Computed values

| Formula | Symmetry | Case | Theory | Remark | Result |
|---|---|---|---|---|---|
| Cu2ZnSiSe4 | Pmn21 | - | r²SCAN | signs depend on the cell's orientation | piezoelectric strain constant d15 0.1 pC/N; piezoelectric strain constant d24 -0.3 pC/N; piezoelectric strain constant d31 -0.3 pC/N; piezoelectric strain constant d32 -0.6 pC/N; piezoelectric strain constant d33 0.7 pC/N |
| monoclinic In2Ti2O7 | C2/m | p-type carriers | HSE06+SOC | - | peak τ-scaled power factor σS²/τ at 300 K 36 ×10¹⁰ W/(m K² s); peak τ-scaled power factor σS²/τ at 600 K 47 ×10¹⁰ W/(m K² s); peak τ-scaled power factor σS²/τ at 900 K 50 ×10¹⁰ W/(m K² s) |
| monoclinic strontium dialuminate | C2/c | at 300 kelvin | r²SCAN | - | phonon frequency below which 50% of the heat is carried 68 1/cm; phonon frequency below which 90% of the heat is carried 306 1/cm |
| tetragonal LaMnSbO | P4/nmm | - | r²SCAN | - | O c-axis RMS displacement at 298 K 0.102 Å; u_rms of O perpendicular to c at 298 K 0.083 Å |